First-principles data

Compound & Functional & Remark & Result \\
\hline
one N2 molecule on free-standing nanoporous monolayer h-BN (one six-atom ring removed, 6 rim atoms each terminated by one H) & RPBE-D3(0) on r2SCAN+rVV10 geometries & r2SCAN+rVV10 missed its lab check on the few such cases measured; partly strain, at r2SCAN+rVV10's lattice constant & energy relative to the free gas (at the transition state for passing through) 1.26 eV; barrier to pass through the sheet from its physisorption well 1.37 eV \\
the reaction Ti(NH3)F3* → TiF3* + NH3* on N/Ti-terminated TiN(100) & rev-vdW-DF2 & this method missed its lab check & activation barrier from the adsorbed reactant 0.87 eV \\